GaAlB2P4 [No. 8] | PET-OMat-S (machine-learned potential) | lowest optical phonon at the zone centre (negative if imaginary) 102.0 cm⁻¹
K6AsBi [No. 187] | PBEsol | lowest optical phonon at the zone centre (negative if imaginary) 36.19 cm⁻¹
Sc5PS4 [Immm] | PBEsol | lowest optical phonon at the zone centre (negative if imaginary) 107.8 cm⁻¹
Ba2LaRhO6 [No. 225] | PBEsol | lowest optical phonon at the zone centre (negative if imaginary) -94.68 cm⁻¹
Ga2Si2O7 [No. 12] | MACE-MPA-0 (machine-learned potential) | lowest optical phonon at the zone centre (negative if imaginary) 86.18 cm⁻¹
MoNiB2 [Pnma] | MACE-MPA-0 (machine-learned potential) | lowest optical phonon at the zone centre (negative if imaginary) 104.3 cm⁻¹
Bi2Si2O7 [No. 12] | PBEsol | lowest optical phonon at the zone centre (negative if imaginary) 58.65 cm⁻¹
Au2Ag6Sb [No. 71] | PBEsol | lowest optical phonon at the zone centre (negative if imaginary) 52.86 cm⁻¹
Ga4BAs4Sb [R3m] | PBEsol | lowest optical phonon at the zone centre (negative if imaginary) 37.54 cm⁻¹
CdZn4Se4Te [No. 44] | PBEsol | lowest optical phonon at the zone centre (negative if imaginary) 34.76 cm⁻¹
Ni2AuCu [No. 99] | EAM (force field) | lowest optical phonon at the zone centre (negative if imaginary) 87.98 cm⁻¹
BeCdHgTe3 [No. 8] | PET-MAD-S 1.6 (machine-learned potential) | lowest optical phonon at the zone centre (negative if imaginary) 30.07 cm⁻¹
LiMgPdSn-type TiFeCoSn | MACE-MPA-0 (machine-learned potential) | lowest optical phonon at the zone centre (negative if imaginary) 212.9 cm⁻¹
Hf2ZnC [Cmcm] | PET-MAD-S 1.6 (machine-learned potential) | lowest optical phonon at the zone centre (negative if imaginary) 78.95 cm⁻¹
CdSnZn2Te4 [No. 12] | PET-OMat-S (machine-learned potential) | lowest optical phonon at the zone centre (negative if imaginary) 26.39 cm⁻¹
Zr2Ni4ZnAl [No. 164] | PBEsol | lowest optical phonon at the zone centre (negative if imaginary) 109.8 cm⁻¹
Fr4TlBr5 [No. 79] | PBEsol | lowest optical phonon at the zone centre (negative if imaginary) 24.11 cm⁻¹ | mean electronic relative permittivity 3.060 | long-wavelength refractive index (mean over directions) 1.749 | birefringence (extraordinary less ordinary index) -0.017
CoAu5In4 [No. 8] | PBEsol | lowest optical phonon at the zone centre (negative if imaginary) 20.22 cm⁻¹
TiNb2Ru3 [P-3m1] | PET-OMAD-S (machine-learned potential) | lowest optical phonon at the zone centre (negative if imaginary) 115.2 cm⁻¹
Ca3Ni7Si2 [No. 166] | r2SCAN | lowest optical phonon at the zone centre (negative if imaginary) 118.3 cm⁻¹
SrLa2SnO6 [No. 14] | PBEsol | lowest optical phonon at the zone centre (negative if imaginary) 52.07 cm⁻¹
Hf2Ni4ZnIn [P-3m1] | PBEsol | lowest optical phonon at the zone centre (negative if imaginary) 93.51 cm⁻¹
HgSbTeI [No. 8] | PBEsol | lowest optical phonon at the zone centre (negative if imaginary) 37.24 cm⁻¹
MoRu4Co [No. 187] | PET-OMat-S (machine-learned potential) | lowest optical phonon at the zone centre (negative if imaginary) 71.75 cm⁻¹